Computed values

* TiN (Fm-3m), ordered alloy with Si on 1 of 8 Ti sites, neutral Ti7SiN8 cell of symmetry Fm-3m, in tension along [100], other stresses relaxed: RPBE Cauchy stress at 1% tensile strain 4.47 GPa, Cauchy stress at 2.5% tensile strain 10.3 GPa, Cauchy stress at 5% tensile strain 17.9 GPa, Cauchy stress at 7.5% tensile strain 23.2 GPa, Cauchy stress at 8.8% tensile strain 25.0 GPa, Cauchy stress at 10% tensile strain 26.0 GPa
* AlTi2N (P63/mmc), MAX-phase structure, in tension along [10-10], other stresses relaxed: RPBE Cauchy stress at 15% tensile strain 20.8 GPa, Cauchy stress at 17.5% tensile strain 21.5 GPa, Cauchy stress at 20% tensile strain 22.0 GPa, Cauchy stress at 22.5% tensile strain 22.0 GPa, Cauchy stress at 25% tensile strain 22.0 GPa, Cauchy stress at 27.5% tensile strain 21.9 GPa
* ScAl3 (Pm-3m), L12 structure, under a constant hydrostatic pressure of 4 GPa, in tension along [111], other stresses relaxed, stress and strain counted from the hydrostatic state: RPBE (remark: past the first instability in r2SCAN) Cauchy stress at 32.5% tensile strain 17.9 GPa, Cauchy stress at 35% tensile strain 17.7 GPa, Cauchy stress at 37.5% tensile strain 17.4 GPa
* Co (P63/mmc), under a constant hydrostatic pressure of 4 GPa, in tension along [0001], other stresses relaxed, stress and strain counted from the hydrostatic state: RPBE Cauchy stress at 1% tensile strain 3.47 GPa, Cauchy stress at 2.5% tensile strain 8.17 GPa, Cauchy stress at 5% tensile strain 15.1 GPa, Cauchy stress at 7.5% tensile strain 20.8 GPa, Cauchy stress at 10% tensile strain 25.5 GPa
* AlRh (Pm-3m), in tension along [111], other stresses relaxed: r2SCAN Cauchy stress at 15% tensile strain 22.1 GPa
* NbN (Fm-3m), in tension along [221], other stresses relaxed: r2SCAN (remark: in r2SCAN the structure is unstable, or nearly so, even before it's strained) Cauchy stress at 8.8% tensile strain 13.1 GPa, Cauchy stress at 10% tensile strain 10.3 GPa
* RhSi (P213), B20 structure, in tension along [111], other stresses relaxed: PBEsol Cauchy stress at 1% tensile strain 2.62 GPa, Cauchy stress at 2.5% tensile strain 6.22 GPa, Cauchy stress at 5% tensile strain 11.3 GPa, Cauchy stress at 7.5% tensile strain 15.4 GPa, Cauchy stress at 10% tensile strain 18.1 GPa, Cauchy stress at 12.5% tensile strain 19.7 GPa
* HfN (Fm-3m), in tension along [111], other stresses relaxed: PBEsol (remark: past the first instability in r2SCAN) Cauchy stress at 20% tensile strain 61.3 GPa, Cauchy stress at 22.5% tensile strain 68.0 GPa, Cauchy stress at 25% tensile strain 74.2 GPa, Cauchy stress at 27.5% tensile strain 79.7 GPa, Cauchy stress at 30% tensile strain 84.7 GPa, Cauchy stress at 32.5% tensile strain 89.1 GPa
* Ru (P63/mmc), ordered substitutional alloy with Zr occupying 1/16 of the Ru sites, neutral Ru15Zr cell of symmetry P-6m2, in tension along [0001], other stresses relaxed: PBEsol Cauchy stress at 15% tensile strain 35.3 GPa, Cauchy stress at 17.5% tensile strain 34.2 GPa
* InP (F-43m), ordered alloy with Si on 1 of 8 P sites, neutral In8P7Si cell of symmetry F-43m, in tension along [111], other stresses relaxed: r2SCAN Cauchy stress at 1% tensile strain 0.82 GPa, Cauchy stress at 2.5% tensile strain 2.10 GPa, Cauchy stress at 5% tensile strain 4.42 GPa, Cauchy stress at 7.5% tensile strain 6.75 GPa, Cauchy stress at 10% tensile strain 8.93 GPa, Cauchy stress at 12.5% tensile strain 10.7 GPa
* Si3N4 (P31c), α-Si3N4-type structure, in tension along [0001], other stresses relaxed: RPBE Cauchy stress at 1% tensile strain 3.73 GPa, Cauchy stress at 2.5% tensile strain 9.06 GPa, Cauchy stress at 5% tensile strain 17.5 GPa, Cauchy stress at 7.5% tensile strain 25.1 GPa, Cauchy stress at 10% tensile strain 31.8 GPa, Cauchy stress at 12.5% tensile strain 37.7 GPa
* Re (P63/mmc), in tension along [0001], other stresses relaxed: PBEsol (remark: in r2SCAN the structure is unstable, or nearly so, even before it's strained) Cauchy stress at 1% tensile strain 5.90 GPa, Cauchy stress at 2.5% tensile strain 14.5 GPa, Cauchy stress at 5% tensile strain 27.4 GPa, Cauchy stress at 7.5% tensile strain 37.9 GPa, Cauchy stress at 10% tensile strain 46.2 GPa, Cauchy stress at 12.5% tensile strain 51.1 GPa